Calculated properties

Crystal	System	Method	Remark	net areal density of Pt atoms added per cycle at 200 °C [atoms/nm²]
thermal atomic layer deposition of Pt on Pt(111) using Pt(CH3)3Cp followed by H2O2	doses: 10 Pa for 2 s then 100 Pa for 10 s, with 5 s purges	a mean-field microkinetic model on r²SCAN+rVV10//rev-vdW-DF2 (worse than guessing on published processes)	this model missed its lab check; the precursor already loosens a ligand as it lands; the model has no sink for the precursor's carbon, so any that stays limits growth; saturation is unsure, as dense layers rebuild the surface; self-limited growth, with solid C favoured	1.1